First-principles data

With hybrid DFT (HSE06), we obtain for Ti3Mg5 (space group Pmmm) (on the lattice of Ti3In5) (remark: without LO-TO splitting) a highest phonon wavenumber at q = 0 (without LO–TO splitting) of 293 cm⁻¹.
With SOGGA11, we obtain for YPtP2 (space group I-4m2) a cell volume per atom of 18.9 Å³ per atom.
Calculations on Cd2Sn2AsBiSb2 (space group C2) with DFT (LDA) yield a cell volume per atom of 32.2 Å³ per atom.
Calculations on Au4Ti (space group No. 87) (uniaxial strain ε = -1.5% along [100]) with hybrid DFT (HSE06) yield a cell volume per atom of 16.8 Å³ per atom.